Computed values

- chalcopyrite MgGeAs2, compare: mixture: RPBE against the same mixture relaxed again RPBE energy relative to the mixture of competing phases 32 meV per atom